Relaxed structures from a DFT study of SiHI2 adsorbed on Si-terminated MnP-type RhSi(011) (axes b < a < c) precovered with 12.6 Si per nm²

They can include metastable forms and reference structures, such as a clean host or a free molecule. Learned potentials proposed many of the starting structures, and made any amorphous part.

A slab (HI2Rh48Si69), relaxed in rev-vdW-DF2 with the first 48 atoms held:
120
Lattice="13.2151 0 0 -5.5688 11.9845 0 0 0 25" pbc="T T F"
Si 12.645 1.027 6
Si 5.431 1.414 6
Si 7.949 4.023 6
Si 0.735 4.41 6
Si 3.253 7.019 6
Si 9.255 7.406 6
Si -1.443 10.016 6
Si 4.559 10.403 6
Rh 10.353 0.718 6.726
Rh 1.421 2.201 6.726
Rh 5.657 3.714 6.726
Rh 9.94 5.197 6.726
Rh 0.961 6.71 6.726
Rh 5.244 8.194 6.726
Rh -3.735 9.707 6.726
Rh 0.548 11.19 6.726
Rh 3.475 0.243 6.992
Rh 7.711 1.756 6.992
Rh -1.221 3.239 6.992
Rh 3.015 4.752 6.992
Rh 7.298 6.235 6.992
Rh -1.681 7.748 6.992
Rh 2.602 9.231 6.992
Rh 6.838 10.744 6.992
Si 3.701 2.543 7.718
Si 9.702 2.93 7.718
Si -0.995 5.539 7.718
Si 5.006 5.926 7.718
Si 7.524 8.535 7.718
Si 0.31 8.922 7.718
Si 2.828 11.531 7.718
Si -4.386 11.918 7.718
Si 0.161 2.173 8.795
Si 6.162 2.559 8.795
Si 8.68 5.169 8.795
Si 1.466 5.556 8.795
Si 3.984 8.165 8.795
Si -3.23 8.552 8.795
Si -0.712 11.161 8.795
Si 5.289 11.548 8.795
Rh 6.848 0.35 9.521
Rh 11.084 1.863 9.521
Rh 2.152 3.346 9.521
Rh 6.388 4.859 9.521
Rh -2.544 6.343 9.521
Rh 1.692 7.856 9.521
Rh 5.975 9.339 9.521
Rh -3.004 10.852 9.521
Rh 4.216 1.411 9.771
Rh 8.453 2.934 9.826
Rh -0.472 4.406 9.803
Rh 3.764 5.914 9.817
Rh 8.057 7.4 9.793
Rh -0.948 8.905 9.789
Rh 3.342 10.388 9.766
Rh 7.586 11.928 9.756
Si 9.104 0.703 10.531
Si 1.924 1.105 10.48
Si 10.456 4.091 10.491
Si -0.281 6.715 10.518
Si 5.808 7.051 10.504
Si 8.244 9.713 10.462
Si 1.07 10.066 10.48
Si 4.445 3.683 10.554
Si 4.745 9.382 11.546
Si 5.62 0.41 11.575
Si 11.62 0.802 11.571
Si 0.956 3.397 11.605
Si 9.449 6.375 11.634
Si 2.242 6.765 11.576
Si -2.491 9.702 11.58
Si 6.949 3.828 11.671
Rh 3.29 0.06 12.211
Rh 6.767 10.613 12.222
Rh 7.62 1.559 12.398
Rh -1.36 3.057 12.373
Rh 2.924 4.554 12.448
Rh -1.764 7.544 12.415
Rh 2.484 9.097 12.358
Rh 7.167 6.13 12.458
Rh 4.486 7.067 12.543
Rh 8.744 8.563 12.533
Rh -0.232 10.083 12.468
Rh 0.689 1.123 12.626
Rh 9.213 4.069 12.563
Rh 0.282 5.57 12.593
Rh 4.105 11.55 12.636
Rh 4.984 2.596 12.683
Si 1.716 11.286 13.248
Si -2.039 5.326 13.346
Si 0.561 7.933 13.315
Si 6.397 8.407 13.263
Si -4.156 10.859 13.265
Si 9.984 1.832 13.363
Si 2.664 2.307 13.352
Si 5.223 4.869 13.356
Si -0.504 2.225 14.413
Si 1.911 5.519 14.407
Si 5.613 10.437 14.386
Si 3.08 7.702 14.473
Si -1.9 11.246 14.507
Si 6.579 1.409 14.556
Si 3.27 10.063 14.737
Si 9.029 4.901 14.863
Si 7.608 6.799 14.891
Si -2.006 7.745 14.883
Si 7.392 11.907 14.863
Si 4.197 1.494 14.986
Si -0.19 4.501 14.963
Si 5.195 6.48 15.049
Si 9.051 8.637 15.011
Si -0.324 9.498 15.027
Si 8.586 2.6 15.06
Si 1.403 11.145 15.806
Si -2.116 5.586 15.91
Si -3.932 10.818 15.868
Si 4.195 2.104 17.26
I 1.895 2.755 17.922
I 5.806 3.9 17.854
H 4.555 0.946 18.133

A slab (HI2Rh48Si69), relaxed in rev-vdW-DF2 with the first 48 atoms held:
120
Lattice="13.2151 0 0 -5.5688 11.9845 0 0 0 25" pbc="T T F"
Si 12.645 1.027 6
Si 5.431 1.414 6
Si 7.949 4.023 6
Si 0.735 4.41 6
Si 3.253 7.019 6
Si 9.255 7.406 6
Si -1.443 10.016 6
Si 4.559 10.403 6
Rh 10.353 0.718 6.726
Rh 1.421 2.201 6.726
Rh 5.657 3.714 6.726
Rh 9.94 5.197 6.726
Rh 0.961 6.71 6.726
Rh 5.244 8.194 6.726
Rh -3.735 9.707 6.726
Rh 0.548 11.19 6.726
Rh 3.475 0.243 6.992
Rh 7.711 1.756 6.992
Rh -1.221 3.239 6.992
Rh 3.015 4.752 6.992
Rh 7.298 6.235 6.992
Rh -1.681 7.748 6.992
Rh 2.602 9.231 6.992
Rh 6.838 10.744 6.992
Si 3.701 2.543 7.718
Si 9.702 2.93 7.718
Si -0.995 5.539 7.718
Si 5.006 5.926 7.718
Si 7.524 8.535 7.718
Si 0.31 8.922 7.718
Si 2.828 11.531 7.718
Si -4.386 11.918 7.718
Si 0.161 2.173 8.795
Si 6.162 2.559 8.795
Si 8.68 5.169 8.795
Si 1.466 5.556 8.795
Si 3.984 8.165 8.795
Si -3.23 8.552 8.795
Si -0.712 11.161 8.795
Si 5.289 11.548 8.795
Rh 6.848 0.35 9.521
Rh 11.084 1.863 9.521
Rh 2.152 3.346 9.521
Rh 6.388 4.859 9.521
Rh -2.544 6.343 9.521
Rh 1.692 7.856 9.521
Rh 5.975 9.339 9.521
Rh -3.004 10.852 9.521
Rh 4.215 1.409 9.783
Rh 8.453 2.934 9.823
Rh -0.473 4.405 9.803
Rh 3.764 5.915 9.817
Rh 8.057 7.401 9.793
Rh -0.948 8.906 9.787
Rh 3.343 10.387 9.766
Rh 7.588 11.929 9.758
Si 9.106 0.704 10.526
Si 1.929 1.098 10.49
Si 4.444 3.687 10.547
Si 10.454 4.092 10.493
Si -0.283 6.716 10.518
Si 5.806 7.052 10.502
Si 8.246 9.713 10.464
Si 1.074 10.063 10.474
Si 4.745 9.385 11.544
Si 5.616 0.4 11.577
Si 11.616 0.802 11.57
Si 0.953 3.398 11.601
Si 9.451 6.377 11.634
Si 2.241 6.768 11.574
Si -2.492 9.709 11.586
Si 6.947 3.822 11.666
Rh 6.765 10.614 12.223
Rh 3.291 0.048 12.256
Rh 7.618 1.555 12.382
Rh -1.363 3.057 12.373
Rh 2.924 4.562 12.443
Rh 7.162 6.125 12.445
Rh -1.763 7.551 12.42
Rh 2.489 9.092 12.364
Rh 4.488 7.068 12.549
Rh 8.74 8.561 12.538
Rh -0.225 10.074 12.454
Rh 0.683 1.123 12.624
Rh 9.21 4.07 12.567
Rh 0.279 5.567 12.593
Rh 4.101 11.551 12.632
Rh 4.979 2.589 12.668
Si 1.712 11.288 13.243
Si 2.654 2.315 13.331
Si 5.228 4.864 13.348
Si -2.039 5.329 13.346
Si 0.554 7.936 13.311
Si 6.392 8.411 13.265
Si -4.168 10.857 13.276
Si 9.976 1.834 13.359
Si -0.504 2.235 14.412
Si 1.905 5.53 14.396
Si 5.601 10.444 14.385
Si 6.587 1.437 14.546
Si 3.077 7.707 14.48
Si -1.963 11.312 14.6
Si 3.262 10.069 14.737
Si 9.048 4.915 14.866
Si 7.638 6.819 14.866
Si -1.973 7.774 14.886
Si 7.37 11.917 14.861
Si 4.212 1.561 14.98
Si -0.18 4.508 14.979
Si 5.226 6.503 15.029
Si 9.078 8.655 15.009
Si -0.344 9.585 15.015
Si 8.596 2.616 15.068
Si 1.405 11.175 15.799
Si -2.1 5.609 15.911
Si -3.979 10.831 15.894
H 3.395 4.309 16.297
Si 3.918 2.996 16.812
I 5.965 3.563 18.1
I 2.106 2.109 18.245

A slab (HI2Rh48Si69), relaxed in rev-vdW-DF2 with the first 48 atoms held:
120
Lattice="13.2151 0 0 -5.5688 11.9845 0 0 0 25" pbc="T T F"
Si 12.645 1.027 6
Si 5.431 1.414 6
Si 7.949 4.023 6
Si 0.735 4.41 6
Si 3.253 7.019 6
Si 9.255 7.406 6
Si -1.443 10.016 6
Si 4.559 10.403 6
Rh 10.353 0.718 6.726
Rh 1.421 2.201 6.726
Rh 5.657 3.714 6.726
Rh 9.94 5.197 6.726
Rh 0.961 6.71 6.726
Rh 5.244 8.194 6.726
Rh -3.735 9.707 6.726
Rh 0.548 11.19 6.726
Rh 3.475 0.243 6.992
Rh 7.711 1.756 6.992
Rh -1.221 3.239 6.992
Rh 3.015 4.752 6.992
Rh 7.298 6.235 6.992
Rh -1.681 7.748 6.992
Rh 2.602 9.231 6.992
Rh 6.838 10.744 6.992
Si 3.701 2.543 7.718
Si 9.702 2.93 7.718
Si -0.995 5.539 7.718
Si 5.006 5.926 7.718
Si 7.524 8.535 7.718
Si 0.31 8.922 7.718
Si 2.828 11.531 7.718
Si -4.386 11.918 7.718
Si 0.161 2.173 8.795
Si 6.162 2.559 8.795
Si 8.68 5.169 8.795
Si 1.466 5.556 8.795
Si 3.984 8.165 8.795
Si -3.23 8.552 8.795
Si -0.712 11.161 8.795
Si 5.289 11.548 8.795
Rh 6.848 0.35 9.521
Rh 11.084 1.863 9.521
Rh 2.152 3.346 9.521
Rh 6.388 4.859 9.521
Rh -2.544 6.343 9.521
Rh 1.692 7.856 9.521
Rh 5.975 9.339 9.521
Rh -3.004 10.852 9.521
Rh 4.215 1.41 9.774
Rh 8.452 2.933 9.825
Rh -0.472 4.406 9.802
Rh 3.763 5.914 9.815
Rh 8.056 7.399 9.791
Rh -0.948 8.904 9.788
Rh 3.342 10.388 9.766
Rh 7.586 11.928 9.755
Si 9.103 0.704 10.53
Si 1.925 1.103 10.482
Si 10.455 4.092 10.489
Si -0.281 6.713 10.524
Si 5.807 7.05 10.504
Si 8.245 9.712 10.46
Si 1.07 10.066 10.479
Si 4.445 3.683 10.553
Si 4.743 9.38 11.544
Si 5.618 0.408 11.577
Si 11.618 0.801 11.569
Si 0.954 3.399 11.603
Si 9.449 6.375 11.632
Si 2.239 6.765 11.576
Si -2.49 9.703 11.581
Si 6.946 3.825 11.671
Rh 3.289 0.056 12.226
Rh 6.766 10.611 12.217
Rh 7.619 1.558 12.396
Rh -1.361 3.061 12.367
Rh 2.923 4.554 12.441
Rh -1.763 7.546 12.417
Rh 2.483 9.096 12.353
Rh 7.165 6.127 12.456
Rh 4.484 7.068 12.543
Rh 8.743 8.56 12.531
Rh -0.231 10.082 12.465
Rh 0.685 1.123 12.622
Rh 9.211 4.069 12.562
Rh 0.285 5.571 12.607
Rh 4.104 11.55 12.633
Rh 4.981 2.595 12.685
Si 1.715 11.287 13.246
Si 2.659 2.308 13.341
Si -2.042 5.328 13.342
Si 0.56 7.937 13.32
Si 6.396 8.405 13.261
Si -4.162 10.856 13.262
Si 9.983 1.832 13.361
Si 5.222 4.87 13.357
Si -0.524 2.221 14.409
Si 1.925 5.504 14.417
Si 5.608 10.43 14.381
Si 3.073 7.704 14.472
Si -1.92 11.27 14.539
Si 6.584 1.413 14.558
Si 3.265 10.063 14.731
Si 7.382 11.904 14.844
Si 9.028 4.906 14.859
Si 7.605 6.804 14.889
Si -1.996 7.754 14.884
Si 4.205 1.52 14.988
Si -0.192 4.497 14.961
Si 9.056 8.638 15.007
Si -0.331 9.527 15.029
Si 8.589 2.605 15.06
Si 5.189 6.482 15.052
Si 1.408 11.155 15.807
Si -2.116 5.59 15.903
Si -3.951 10.821 15.858
Si 4.101 2.396 17.177
H 2.861 3.196 17.423
I 5.983 3.891 17.822
I 4.019 0.458 18.714
